Computed values

We ran LDA on the (10-10) face of Sc3Ga4Ge2 (scandium gallium germanide) [P-62m, #189] (slab thickness = 17.8 Å) and found that its work function φ is 3.72 eV.

We ran HSE12s on a film with its surfaces parallel to the (10-10) planes of Mg-Rh compound MgRh2 (around 13 angstroms thick, outermost magnesium swapped out for indium) and found that its work function φ is 4.49 eV.

We ran r2SCAN+SOC on the (100) face of Pd4BiAs3 (palladium bismuth arsenide) [Imm2, #44] (slab thickness = 9.7 Å) and found that its work function φ is 4.73 eV.

When a film with its surfaces parallel to the (11-20) planes of Ti2GaN (titanium gallium nitride) (thickness t ≈ 9 Å (ordered-cell indices)) is calculated with HSEsol (remark: doubtful: this k-mesh is coarse for a metal), the work function φ is 3.18 eV.

When the (010) face of Ge2Sc7Te2 [Imm2, #44] (slab thickness = 20.6 Å) is calculated with r2SCAN, the work function φ is 3.75 eV.

When the (11-20) face of Sr2P (strontium phosphide) [R-3m, #166] (slab thickness = 8.9 Å) is calculated with r2SCAN+rVV10, the work function φ is 2.51 eV.

When the (100) face of Ti-Sn compound Ti3Sn [I4/mmm, #139] (slab thickness = 6.0 Å) is calculated with optPBE-vdW, the work function φ is 4.21 eV.

We ran r2SCAN+SOC on the (110) face of Ti-W-Mo-Al compound TiWMoAl [F-43m, #216] (slab thickness = 8.8 Å) and found that its work function φ is 4.61 eV.

We ran HSE06 on the (110) face of Ni-Cu-Al compound NiCuAl2 [P4/mmm, #123] (slab thickness = 6.1 Å) (remark: doubtful) and found that its work function φ is 4.74 eV.

We ran HSE12 on a (100) film of YCo2BGe (about 7 Å thick (on the ordered crystal's own axes), with Cu for the outermost Co) and found that its work function φ is 3.36 eV.

We ran HSE06 on the (11-20) face of ruthenium monoboride [P-6m2, #187] (slab thickness = 8.5 Å) and found that its work function φ is 4.19 eV.

We ran BEEF-vdW on a film with its surfaces parallel to the (110) planes of Y-Ni-Zn compound Y2NiZn (roughly 10 angstroms thick) and found that its work function φ is 3.40 eV.

When a (110) film of CuAu5Sn4 (about 12 Å thick, with Si for the outermost Sn) is calculated with vdW-DF2, the work function φ is 4.83 eV.

When the (001) face of ZrPdGe (zirconium palladium germanide) [Pnma, #62] (slab thickness = 11.5 Å) is calculated with PBEsol, the work function φ is 3.68 eV.

When the (10-10) face of HfNb2C3 (hafnium niobium carbide) [P-3m1, #164] (slab thickness = 8.3 Å) is calculated with HSE06, the work function φ is 4.28 eV.

We ran PBEsol on the (0001) face of Au-Cu-Ga compound Au3Cu3Ga [P6_3/m, #176] (slab thickness = 4.5 Å) and found that its work function φ is 5.00 eV.

We ran r2SCAN on the (001) face of Mg-La-Y compound Mg2LaY2 [Cmcm, #63] (slab thickness = 11.0 Å) and found that its work function φ is 3.40 eV.

We ran r2SCAN on a sheet of Hf3Ti2Se8Te2 and found that its work function φ is 5.24 eV.

When the (001) face of Co-Ni compound Co4Ni5 [I4/mmm, #139] (slab thickness = 3.5 Å) is calculated with HSE06 (remark: doubtful: the run may have ended in a false, metastable or unconverged electronic or spin state), the work function φ is 4.19 eV.

When the (11-20) face of Co-Pd-Ni compound CoPd2Ni4 [R3m, #160] (slab thickness = 6.4 Å) is calculated with PBEsol, the work function φ is 4.65 eV.

We ran r2SCAN on a (110) film of TiPt2Al (about 8 Å thick) and found that its work function φ is 4.58 eV.

We ran HISS+SOC on a sheet of PtPdTe3S [P3m1] (1 layer) (remark: doubtful) and found that its work function φ is 4.24 eV.

We ran PBEsol on the (001) face of GdFeO3-type O3VY (slab thickness = 5.2 Å) and found that its work function φ is 3.22 eV.

We ran PBEsol on the (010) face of CrZrTaC3 (chromium zirconium tantalum carbide) [Imm2, #44] (slab thickness = 4.5 Å) and found that its work function φ is 3.46 eV.

We ran PBEsol on the (100) surface of Sc4AsTe3 [I4/mmm] (8.5 Å film) and found that its work function φ is 3.32 eV.

We ran BEEF-vdW on the (101) surface of WRh2 [I41/amd] (7.6 Å film) and found that its work function φ is 4.78 eV.

When the (100) surface of SrMg2Rh2 [P4/mbm] (3.9 Å film) is calculated with HSE06 (remark: doubtful), the work function φ is 3.09 eV.

We ran PBEsol on the (100) face of SmScGe (samarium scandium germanide) [I4/mmm, #139] (slab thickness = 4.3 Å) and found that its work function φ is 2.81 eV.

When the (110) face of LiMgPdSn-type CoFeSnTi (slab thickness = 4.2 Å) is calculated with r2SCAN (remark: doubtful), the work function φ is 4.34 eV.

We ran r2SCAN on the (100) surface of BaBi5 [Immm] (5.1 Å film) and found that its work function φ is 3.73 eV.

We ran LDA on a film with its surfaces parallel to the (101) planes of V-W-Ru compound V5W4Ru (approx. thickness: 9 Å, orientation: {510} (parent cubic basis), substitution: Cr for outermost V) and found that its work function φ is 3.80 eV.

We ran BLYP on the (110) face of Zr2Ti2CrN5 (zirconium titanium chromium nitride) [I4/mmm, #139] (slab thickness = 8.7 Å) and found that its work function φ is 2.14 eV.